Calculated properties

formula & system & theory & mean Bader charge on Er atoms [e] & mean Bader charge on Hf atoms [e] & mean Bader charge on Zr atoms [e] & mean Bader charge on O atoms [e] \\
\hline
Er-doped polar orthorhombic Hf$_{0.5}$Zr$_{0.5}$O$_2$ (Pca2₁) with Er on 6.25% of cation sites and charge-compensating vacancies on 1.56% of O sites & clamped to the polar phase's (111) plane at -2% biaxial strain, in its own lowest orientation, one quasi-random Hf15Zr15Er2O63 cell & r2SCAN+rVV10 & 2.19 & 2.72 & 2.68 & -1.36 \\